With PBEsol, we obtain for SnGeO4 in I-4m2, no. 119 (at 15 GPa) (remark: without LO-TO splitting) a highest phonon wavenumber at q = 0 (without LO–TO splitting) of 875 cm⁻¹.